DFT results

At the rev-vdW-DF2 level, Ir in place of one Ti atom 4.2 Å below the Si-terminated C49-TiSi2(021) surface (axes a < c < b) (remark: this method missed its lab check on pure metals; the real surface would probably be partly covered by its own adatoms) shows a reaction energy ΔE for host + Ir(s) → Ir-substituted host + Ti(s) of 2.18 eV and an energy change on moving the impurity to this site from an equivalent site 4.5 Å below the surface of -0.03 eV.